DFT results

PdCuAl₂ (P4/mmm) by DFT-r2SCAN => EFG tensor eigenvalue Vzz for Pd 0.79 ×10²¹ V/m², asymmetry parameter of the electric field gradient at Pd 0.00, magnitude of e²qQ/h at the Pd site 12.7 MHz, highest nuclear quadrupole resonance frequency of palladium 3.80 MHz, EFG tensor eigenvalue Vzz for Cu -1.17 ×10²¹ V/m², asymmetry parameter of the electric field gradient at Cu 0.00
Mg₂Al (C2/m) by DFT-r2SCAN => EFG tensor eigenvalue Vzz for Al -0.75 ×10²¹ V/m², asymmetry parameter of the electric field gradient at Al 0.02, magnitude of e²qQ/h at the Al site 2.66 MHz, highest nuclear quadrupole resonance frequency of aluminum 0.796 MHz
K₂TiOS₂ (C2/c) by DFT-r2SCAN => EFG tensor eigenvalue Vzz for S -2.88 ×10²¹ V/m², asymmetry parameter of the electric field gradient at S 0.71, magnitude of e²qQ/h at the S site 4.84 MHz, highest nuclear quadrupole resonance frequency of sulfur 2.61 MHz
GdTeCl (P4/nmm) by r2SCAN+rVV10 => EFG tensor eigenvalue Vzz for Gd -3.14 ×10²¹ V/m², asymmetry parameter of the electric field gradient at Gd 0.01, magnitude of e²qQ/h at the Gd site 96.4 MHz, highest nuclear quadrupole resonance frequency of gadolinium 48.2 MHz, EFG tensor eigenvalue Vzz for Te -8.66 ×10²¹ V/m², asymmetry parameter of the electric field gradient at Te 0.01
SrAg5F8 (I-4m2) by DFT-r2SCAN => EFG tensor eigenvalue Vzz for Sr 6.75 ×10²¹ V/m², asymmetry parameter of the electric field gradient at Sr 0.00, magnitude of e²qQ/h at the Sr site 49.8 MHz, highest nuclear quadrupole resonance frequency of strontium 8.29 MHz
Zr₂SnC MAX phase by DFT-r2SCAN => EFG tensor eigenvalue Vzz for C 0.13 ×10²¹ V/m², asymmetry parameter of the electric field gradient at C 0.00
Ba₄InSn₃ (Pmm2) by DFT-r2SCAN => EFG tensor eigenvalue Vzz for In 4.18 ×10²¹ V/m², asymmetry parameter of the electric field gradient at In 0.36, magnitude of e²qQ/h at the In site 78.0 MHz, highest nuclear quadrupole resonance frequency of indium 12.9 MHz
ScTaVO₆ (P4₂nm) by r2SCAN+U => EFG tensor eigenvalue Vzz for Sc 2.87 ×10²¹ V/m², asymmetry parameter of the electric field gradient at Sc 0.78, magnitude of e²qQ/h at the Sc site 15.2 MHz, highest nuclear quadrupole resonance frequency of scandium 3.05 MHz, EFG tensor eigenvalue Vzz for Ta 17.4 ×10²¹ V/m², asymmetry parameter of the electric field gradient at Ta 0.17
Ba₂LaAu₆ (P6/mmm) by DFT-r2SCAN => EFG tensor eigenvalue Vzz for Ba 3.85 ×10²¹ V/m², asymmetry parameter of the electric field gradient at Ba 0.00, magnitude of e²qQ/h at the Ba site 22.0 MHz, highest nuclear quadrupole resonance frequency of barium 11.0 MHz, EFG tensor eigenvalue Vzz for La -3.36 ×10²¹ V/m², asymmetry parameter of the electric field gradient at La 0.00
VPd₂ (Immm) by DFT-r2SCAN => EFG tensor eigenvalue Vzz for V 2.61 ×10²¹ V/m², asymmetry parameter of the electric field gradient at V 0.68, magnitude of e²qQ/h at the V site 3.29 MHz, highest nuclear quadrupole resonance frequency of vanadium 0.670 MHz
Hf₄InAlC₂ (P-3m1) by DFT-r2SCAN => EFG tensor eigenvalue Vzz for In -25.5 ×10²¹ V/m², asymmetry parameter of the electric field gradient at In 0.00, magnitude of e²qQ/h at the In site 476 MHz, highest nuclear quadrupole resonance frequency of indium 79.3 MHz, EFG tensor eigenvalue Vzz for Al -5.27 ×10²¹ V/m², asymmetry parameter of the electric field gradient at Al 0.00
Li₃Tl₂RhO₆ (C2/m) by DFT-r2SCAN => EFG tensor eigenvalue Vzz for Tl 16.5 ×10²¹ V/m², asymmetry parameter of the electric field gradient at Tl 0.22, EFG tensor eigenvalue Vzz for Rh -1.02 ×10²¹ V/m², asymmetry parameter of the electric field gradient at Rh 0.93
MnNiPtZn (I-4m2) by DFT-r2SCAN => EFG tensor eigenvalue Vzz for Mn -1.80 ×10²¹ V/m², asymmetry parameter of the electric field gradient at Mn 0.00, magnitude of e²qQ/h at the Mn site 14.3 MHz, highest nuclear quadrupole resonance frequency of manganese 4.30 MHz, EFG tensor eigenvalue Vzz for Ni 2.44 ×10²¹ V/m², asymmetry parameter of the electric field gradient at Ni 0.00
Zr₂Co₃ (Fdd2) by DFT-r2SCAN => EFG tensor eigenvalue Vzz for Zr -3.30 ×10²¹ V/m², asymmetry parameter of the electric field gradient at Zr 0.92, magnitude of e²qQ/h at the Zr site 14.0 MHz, highest nuclear quadrupole resonance frequency of zirconium 3.76 MHz
CmZrO₄ (R-3m) by DFT-r2SCAN => EFG tensor eigenvalue Vzz for Zr -4.86 ×10²¹ V/m², asymmetry parameter of the electric field gradient at Zr 0.00, magnitude of e²qQ/h at the Zr site 20.7 MHz, highest nuclear quadrupole resonance frequency of zirconium 6.20 MHz
Ca₃Pd₄Sb₄ (Immm) by DFT-r2SCAN => EFG tensor eigenvalue Vzz for Pd -3.71 ×10²¹ V/m², asymmetry parameter of the electric field gradient at Pd 0.03, magnitude of e²qQ/h at the Pd site 59.1 MHz, highest nuclear quadrupole resonance frequency of palladium 17.7 MHz
YNiGaAl3 (Cmcm) by DFT-r2SCAN => EFG tensor eigenvalue Vzz for Ga 5.41 ×10²¹ V/m², asymmetry parameter of the electric field gradient at Ga 0.65, magnitude of e²qQ/h at the Ga site 22.4 MHz, highest nuclear quadrupole resonance frequency of gallium 12.0 MHz
LaRhPdGa2 (I-4m2) by DFT-r2SCAN => EFG tensor eigenvalue Vzz for La -9.90 ×10²¹ V/m², asymmetry parameter of the electric field gradient at La 0.00, magnitude of e²qQ/h at the La site 49.3 MHz, highest nuclear quadrupole resonance frequency of lanthanum 10.6 MHz, EFG tensor eigenvalue Vzz for Rh -1.83 ×10²¹ V/m², asymmetry parameter of the electric field gradient at Rh 0.00
BaSrPdCu (R3m) by r2SCAN+rVV10 => EFG tensor eigenvalue Vzz for Ba -5.69 ×10²¹ V/m², asymmetry parameter of the electric field gradient at Ba 0.00, magnitude of e²qQ/h at the Ba site 32.5 MHz, highest nuclear quadrupole resonance frequency of barium 16.2 MHz, EFG tensor eigenvalue Vzz for Sr -0.74 ×10²¹ V/m², asymmetry parameter of the electric field gradient at Sr 0.00
VCo₆Si (P4/mmm) by DFT-r2SCAN => EFG tensor eigenvalue Vzz for V -1.36 ×10²¹ V/m², asymmetry parameter of the electric field gradient at V 0.00, magnitude of e²qQ/h at the V site 1.71 MHz, highest nuclear quadrupole resonance frequency of vanadium 0.366 MHz, EFG tensor eigenvalue Vzz for Si -0.21 ×10²¹ V/m², asymmetry parameter of the electric field gradient at Si 0.00
Ag₂AlCr₂S₆ (C2/m) by DFT-r2SCAN => EFG tensor eigenvalue Vzz for Cr 3.07 ×10²¹ V/m², asymmetry parameter of the electric field gradient at Cr 0.46, magnitude of e²qQ/h at the Cr site 11.1 MHz, highest nuclear quadrupole resonance frequency of chromium 5.76 MHz
Y₃AlC₃ (Pmma) by r2SCAN+rVV10 => EFG tensor eigenvalue Vzz for Al -4.00 ×10²¹ V/m², asymmetry parameter of the electric field gradient at Al 0.06, magnitude of e²qQ/h at the Al site 14.2 MHz, highest nuclear quadrupole resonance frequency of aluminum 4.25 MHz
NdAuIn (P-62m) by DFT-r2SCAN => EFG tensor eigenvalue Vzz for In -4.94 ×10²¹ V/m², asymmetry parameter of the electric field gradient at In 0.70, magnitude of e²qQ/h at the In site 92.2 MHz, highest nuclear quadrupole resonance frequency of indium 14.7 MHz
SrAgScF₆ (P-31c) by DFT-r2SCAN => EFG tensor eigenvalue Vzz for Sc 0.29 ×10²¹ V/m², asymmetry parameter of the electric field gradient at Sc 0.00, magnitude of e²qQ/h at the Sc site 1.52 MHz, highest nuclear quadrupole resonance frequency of scandium 0.325 MHz, EFG tensor eigenvalue Vzz for F -3.39 ×10²¹ V/m², asymmetry parameter of the electric field gradient at F 0.15